[r2SCAN on HSE06 geometries] HfZrO4 in Pc, Sc on Hf's site next to a vacancy of O, polar orthorhombic phase, Hf and Zr in alternate (001) planes, charge 0, spin 1/2, on the O site with 2 Hf and 1 Zr at a mean 2.11 Å, about C1 symmetry, nucleus: Zr with 7 O at 2.04 to 2.28 Å, 3.54 Å from the atom with the most spin (remark: the isotropic part lacks core polarization; in a test radical the isotropic part was over 25% off the all-electron value): ⁹¹Zr anisotropic hyperfine coupling constant b (A∥ = a + 2b) = -0.55 MHz
[PBEsol on HSE06 geometries] monoclinic O₂Zr in P2₁/c, Pd replacing Zr, charge -1, spin 1/2, about C1 symmetry, nucleus: Zr with 7 O at 2.00 to 2.32 Å, 3.94 Å from the atom with the most spin (remark: hardly checked against measurements for such a metal; the isotropic part lacks core polarization): ⁹¹Zr anisotropic hyperfine coupling constant b (A∥ = a + 2b) = -1.62 MHz